monoclinic Ni3PdGeSi3 (space group Pm, no. 6) by r2SCAN → DOS within ~0.2 eV of EF 0.286 states/eV per atom